Formula	Symmetry	System	Method	Remark	Result
freestanding ZnO thin film with (101̄0) orientation and 5 cation layers derived from the wurtzite structure (P63mc)	-	bare	r2SCAN+rVV10	not checked against measurements; the k-mesh can miss a band edge	average ionization potential of the two surfaces 5.92 eV; electron affinity averaged over both surfaces 4.75 eV; calculated electronic band gap (counting any surface states) 1.2 eV
substitutional P on the Al site at the NiAl(110)/Ru(0001) coincidence interface	-	one solute atom per 0.93 nm², matched at 8:15 surface cells, rotated by 30°, Ru strained by -0.2% and -2.2%	RPBE	the same calculation in r2SCAN missed its lab check; an idealized interface, with no sites tried inside the Ru; the conductor would break within itself first	free-surface minus interface segregation energy per solute atom (Rice-Wang, negative = embrittling), with the solute on the Ru fracture surface -0.36 eV
amorphous phase of In-Ga-Zn-O with 4:2:3 cation stoichiometry	-	O atom (bonded to 2 In, 1 Ga and 1 Zn; 3.50 Å from the defect) at an O vacancy (charge +2; the missing O was bonded to 2 In, 1 Ga and 1 Zn; nearest metals Zn at 1.8 Å, Ga at 2.5 Å, In at 2.6 Å, In at 2.7 Å and Zn at 3.5 Å)	HSE06 on r2SCAN geometries	such values missed their lab check; a learned potential made the glass; the structure isn't a minimum in HSE06	C_Q (e²qQ/h) of ¹⁷O 3.14 MHz
gaseous Rh(PF3)3	-	name: tris(trifluorophosphine)rhodium	ωB97M-V without VV10//ωB97X-D3(BJ)	not checked against measurements	static isotropic electronic polarizability α_iso 16.3 Å³
aqueous equilibrium [Ge(OH)5]⁻ + C6H6O2 ⇌ [Ge(C6H4O2)(OH)3]⁻ + 2 H2O	-	ligand, in any protonation state: catecholate	ωB97M-V/C-PCM//B3LYP-D4 with no outer waters	not checked against measurements, and ωB97M-V/SMD's mean absolute error on binding constants is 8.1 log units	log K value for the reaction at 25 °C 9.8
amorphous oxide of Ga and Zn in the atomic ratio 1:5	-	O vacancy holding one H (charge 0; as H on metal; the missing O was bonded to 4 Zn; nearest metals Zn at 1.8 Å, Zn at 1.8 Å, Zn at 2.2 Å, Zn at 2.7 Å and Zn at 3.3 Å)	LAK on r2SCAN geometries	not checked against measurements; a learned potential made the glass; it may ionize in a larger cell; this form is never the stable one in HSE06	second-moment width √M_2 of the full In, Ga and H ESR hyperfine envelope 4.0 mT; rms width of the whole ESR spectrum from In, Ga and H hyperfine coupling with the dominant nucleus omitted 0.7 mT; unpaired-spin participation ratio relative to the cell size (about 150 atoms) 0.053
polar orthorhombic (Pca21) ZrO2 with Tm on 12.5% of the cation sites and compensating vacancies on 3.12% of the O sites	-	stress-free, one quasi-random Zr28Tm4O62 cell	r2SCAN+rVV10	-	Q_Bader(Tm), mean 2.21 e; Q_Bader(Zr), mean 2.68 e; Q_Bader(O), mean -1.35 e
atomic silicon on Pd(100)	-	1.6 Si atoms/nm², most stable site	rev-vdW-DF2	-	largest shift in a host atom's position 0.21 Å; host strain energy E_strain 0.33 eV
amorphous In-Ga-Zn oxide (In:Ga:Zn = 3:1:2)	-	Ga atom (bonded to 6 O; to 5 O without the defect; 3.93 Å from the defect) at interstitial H (charge -1; as H on metal; nearest metals Zn at 1.7 Å, Zn at 1.7 Å, In at 3.0 Å, In at 3.2 Å and Ga at 3.3 Å)	LAK on r2SCAN geometries	such values missed their lab check; a learned potential made the glass; the structure isn't a minimum in HSE06; usually not the lowest form at this charge; includes a lasting rearrangement of the glass	⁷¹Ga QCC (C_Q) 10.7 MHz
InP (F-43m) at a substitutional Sn doping level of 3.1×10²⁰ cm⁻³ (In-site dopant fraction x = 1.56%)	-	periodic array of neutral dopants, at the undoped r2SCAN+rVV10 lattice, no spin-orbit coupling	LAK on r2SCAN geometries	the same calculation in HSE06 missed its lab check	calculated bandgap shift upon doping, measured between the host-like band edges -0.058 eV
bare cobalt(0001)	-	reaction HfCl4 → HfCl3* + Cl* at a full inhibitor layer of 3-hexyne (bound by hexyne → C6H9* + ½ H2; 3.4 per nm²), less one molecule per cell,, 1.47 nm² cell	optB88-vdW//r2SCAN+rVV10	not checked against measurements; the top may be a constrained point on the way into the layer	saddle-point energy relative to the isolated reactants -0.59 eV; TS energy on the inhibited surface relative to that on the uninhibited surface, each at its best site 1.16 eV
gaseous Hf(EtCp)⁻	-	triplet, anion of: (ethylcyclopentadienyl)hafnium	ωB97M-V//ωB97X-D3(BJ)	a ground state's spin is unsure	relative electronic energy of the singlet (triplet = 0) 0.12 eV
breaking of the In-N bond in a cluster model of InN, In(OH)₂(H₂O)-NH₂, on reaction with OH⁻ in the aqueous phase	-	3 further explicit waters, etchant at 1 mol/L, hydrolysis	ωB97M-V/SMD//B3LYP-D4	this method missed its lab check; includes the metal's uptake of water; the metal may hold too few waters	relative electronic energy of the pre-reactive complex (separated reactants set to zero) -104.6 kJ mol⁻¹; ΔE_elec(TS, In–N cleavage) vs. separated reactants -67.9 kJ mol⁻¹; electronic energy ΔE of the product complex referenced to the free reactants -77.3 kJ mol⁻¹
Si(111) surface with all other surface sites capped by H	-	reaction SiH2Cl2(g) → SiHCl2* + H* (dissociative adsorption) at two neighbouring top atoms (bare Si and bare Si), 1.15 nm² cell	RPBE//r2SCAN+rVV10	not checked against measurements	precursor-state adsorption energy before reaction (negative = bound) 0.16 eV; reaction energy from separated reactants to product -1.86 eV
monoclinic Ga₂O₃	-	point defect Ag_Ga, on the Ga site with 6 O neighbours at a mean 2.00 Å, net spin 2 μB at charge 0 and 1 μB at charge -1	HISS + one-dimensional multiphonon theory with HSE06 coupling	the host also self-traps holes; other routes probably dominate; such values missed their lab check badly, and real capture can be far faster	direct nonradiative multiphonon hole capture cross section at T = 300 K, initial charge state -1 4.1e-20 cm²
gaseous i-Si4H10	-	name: isotetrasilane	PBE0-D3(BJ)//ωB97X-D3(BJ)	-	vertical IE 9.67 eV; ionization energy (adiabatic) 8.83 eV
ferroelectric LiTaO3	R3c	Ga on Li's site	HSE06 hybrid DFT	the host's gap is unsure	transition level ε(2+/0) measured from the VBM 5.07 eV; transition level ε(2+/0) measured down from the CBM 0.42 eV
gas-phase reaction ZrCl(NMe2)3 → Zr(NMe2)3 + Cl	-	-	ωB97M-V//PBE0-D3(BJ)	not checked against measurements	bond-breaking enthalpy at 298 K 531.8 kJ mol⁻¹; Gibbs energy change on reaction at 298 K and 1 bar 492 kJ mol⁻¹; Gibbs energy change on reaction at 500 K and 1 bar 463 kJ mol⁻¹; Gibbs energy change on reaction at 700 K and 1 bar 434 kJ mol⁻¹
the reaction CCHCHCHCO* → CHCHCHC* + CO* on Rh(211)	-	-	rev-vdW-DF2	-	carbon–carbon distance in the transition structure (bond being broken) 1.75 Å; absolute value of the transition-state imaginary frequency, frozen slab 382 cm^-1; q_ads(TS), net Bader charge -0.56 e; ZPE correction to E_a,fwd -0.04 eV
Pca2₁ Hf₀.₅Zr₀.₅O₂ with 12.5% Yb on cation sites, compensated by vacancies on 3.12% of O sites	-	stress-free, one quasi-random Hf14Zr14Yb4O62 cell, lowest unconstrained path found for polarization reversal in 32 formula units	r2SCAN+rVV10	not checked against measurements	polarisation switching barrier 38.0 meV per formula unit
SiH overlayer on Ru(0001)	-	1.02 nm² cell	optB88-vdW//rev-vdW-DF2	lies above a mixture of thinner and denser layers in rev-vdW-DF2	mean reaction energy per adsorbate for forming the adlayer from SiH₄(g) and H₂(g), at 3.9 nm⁻² -1.61 eV
initially bare Mo(110), after adsorbing 1.2 N per nm²	-	0.84 nm² cell	r2SCAN+rVV10	-	avg. Bader partial charge, added N on 2 Mo -1.27 e; mean N-Mo bond distance for added N coordinated to 2 Mo 1.926 Å
a-SiO₂ slab with 4.1 surface OH per nm²	-	TiCl4 adsorbed on a full inhibitor layer of acetic acid (bound by AcOH + OH* → C2H3O2* + H2O; 3.4 per nm²), less one molecule per cell,, 1.45 nm² cell, gas at 10 Pa	transition-state theory on ωB97M-V//r2SCAN+rVV10	not checked against measurements; one patch of a glass that a learned potential made; the slab has a lower form; with estimated vibrations	common logarithm of the fraction of sites occupied by the intact molecule at equilibrium at 250 °C, disregarding reactions -4.2
alpha-AlF₃	-	point defect Cl_F	r2SCAN with HSE06 band edges	the host's gap may be too narrow	transition level ε(+/0) measured from the VBM 2.44 eV; transition level ε(+/0) measured down from the CBM 8.07 eV